Calculated properties

r2SCAN on r2SCAN+rVV10 geometries predicts that an isolated slab with 6 metal-atom layers built from bulk P42/nmc ZrO₂ in the (101) orientation (indexed with a = 3.6 Å, b = 3.6 Å, c = 5.2 Å, clean slab, 2 Zr replaced by Lu in the middle layers, with 1 O vacancy, per 45 Å² cell) (remark: not checked against measurements; the doped film is only metastable) has a solution energy of Lu taking up bixbyite Lu₂O₃ and giving off monoclinic ZrO₂ of 0.011 eV per Lu and an absolute difference in vacuum-level step between the doped and undoped films of 0.00 eV.
LDA on r2SCAN+rVV10 geometries predicts that a free-standing 6-cation-layer (0001) slab of hexagonal P-3m1 La₂O₃ (Miller indices w.r.t. a = 3.9, b = 3.9, c = 6.1 Å, 2 by 2 supercell, clean, 1 Lu_La per 53 Å², dopants in the middle of the film) (remark: not checked against measurements) has a solution energy (taking up bixbyite Lu2O3 and giving off hexagonal La2O3) of 0.734 eV per Lu and an absolute difference in vacuum-level step between the doped and undoped films of 0.22 eV.
r2SCAN on r2SCAN+rVV10 geometries gives a free-standing (100) slab of polar orthorhombic (Pca21) Hf₀.₅Zr₀.₅O₂ with 6 cation layers (c as polar axis, alternating Hf and Zr planes, 1×2 cell, no passivation, 2 Lu for Hf with 1 O vacancy per cell of 51 Å², dopants in the top cation layer at the face lower in vacuum level before doping) (remark: not checked against measurements; the doped film is only metastable) a solution energy of Lu taking up bixbyite Lu₂O₃ and giving off monoclinic HfO₂ of 0.248 eV per Lu and a dopant-induced change in the vacuum energy difference across the slab (surface with higher E_vac before doping minus the opposite surface) of 0.68 eV.
LDA on r2SCAN+rVV10 geometries predicts that a free-standing (001) slab of polar orthorhombic (Pca21) HfO₂ with 6 cation layers (polar c axis, 1×2 cell, 2 OH⁻ on the P+ face and 2 H⁺ on the P− face, 2 Lu_Hf + 1 V_O per 52 Å² cell, Lu in the outermost cation layer of the P− face) (remark: not checked against measurements) has a solution energy of Lu taking up bixbyite Lu₂O₃ and giving off monoclinic HfO₂ of -0.340 eV per Lu.